Computed values

| Formula | Symmetry | Case | Method | Remark | CBM depth below vacuum [eV] |
|---|---|---|---|---|---|
| (100) RbKBi2O4 surface | No. 5 | 16.3 Å slab | r2SCAN meta-GGA | - | 3.0 |
| (110) CuV2O6 surface | No. 2 | 6.4 Å slab | DFT (PBEsol) | - | 6.7 |
| (101) Mg2GeSe4 surface | No. 121 | 15.7 Å slab | LAK | - | 4.0 |
| BiSbTe2Se | - | neutral tellurium antisite on the selenium site (next to 3 Sb) in a sheet, 20-site supercell | PBEsol+D3(BJ) | doubtful | 4.5 |
| (001) Lu2Te3 surface | No. 70 | 12.6 Å slab | HISS+SOC | - | 3.6 |
| (001) ordered PbS0.5Te0.5 surface | No. 12 | 21.5 Å slab | DFT (PBEsol) | - | 3.7 |
| Na2TlAs | P21/m | (010) surface, 11.3 Å film | r2SCAN meta-GGA | - | 2.8 |
| (11-20) Lu2O2Se surface | No. 194 | 3.7 Å slab | r2SCAN+D3(BJ) | - | 3.0 |